DFT results

When LiYNi2Ge2 (No. 164) is calculated with DFT (r2SCAN), the elongation of the crystal's equilibrium form is 1, the flatness of the equilibrium crystal shape is 1.08, the dominant facet family's share of the equilibrium crystal shape (ECS) area is 32 %, the Wulff-shape surface energy Σγ_hkl A_hkl/ΣA_hkl is 1.327 J m⁻², the formation energy of a 5-nanometer particle is -0.479 eV/atom and the sphericity of the equilibrium crystal shape is 0.95.

We ran DFT (r2SCAN) on UCu4Si2 (Cmmm) and found that its elongation of the crystal's equilibrium form is 1, its flatness of the equilibrium crystal shape is 1.15, its dominant facet family's share of the equilibrium crystal shape (ECS) area is 25 %, its Wulff-shape surface energy Σγ_hkl A_hkl/ΣA_hkl is 1.553 J m⁻², its formation energy of a 5-nanometer particle is -0.094 eV/atom and its sphericity of the equilibrium crystal shape is 0.95.

When MgAs2O6 (No. 162) is calculated with r²SCAN+rVV10, the elongation of the crystal's equilibrium form is 1, the flatness of the equilibrium crystal shape is 1.48, the dominant facet family's share of the equilibrium crystal shape (ECS) area is 51 %, the Wulff-shape surface energy Σγ_hkl A_hkl/ΣA_hkl is 1.26 J m⁻², the formation energy of a 5-nanometer particle is -1.741 eV/atom and the sphericity of the equilibrium crystal shape is 0.93.

When Ga2VO4 (No. 74) is calculated with DFT (r2SCAN), the elongation of the crystal's equilibrium form is 1.03, the flatness of the equilibrium crystal shape is 1.208, the dominant facet family's share of the equilibrium crystal shape (ECS) area is 39 %, the Wulff-shape surface energy Σγ_hkl A_hkl/ΣA_hkl is 0.90 J m⁻², the formation energy of a 5-nanometer particle is -2.061 eV/atom and the sphericity of the equilibrium crystal shape is 0.91.

When Tb4As3Se (I4/mmm) is calculated with r²SCAN+rVV10, the elongation of the crystal's equilibrium form is 1.04, the flatness of the equilibrium crystal shape is 1, the Wulff-shape surface energy Σγ_hkl A_hkl/ΣA_hkl is 0.89 J m⁻², the formation energy of a 5-nanometer particle is -1.761 eV/atom, the sphericity of the equilibrium crystal shape is 0.81 and the contribution of {001} to the surface area of the equilibrium crystal shape (ECS) is 32.5 %.

When LiZn2AlSe4 (No. 121) is calculated with r²SCAN+rVV10, the elongation of the crystal's equilibrium form is 1.04, the flatness of the equilibrium crystal shape is 1, the dominant facet family's share of the equilibrium crystal shape (ECS) area is 43 %, the Wulff-shape surface energy Σγ_hkl A_hkl/ΣA_hkl is 0.62 J m⁻², the formation energy of a 5-nanometer particle is -0.921 eV/atom and the sphericity of the equilibrium crystal shape is 0.937.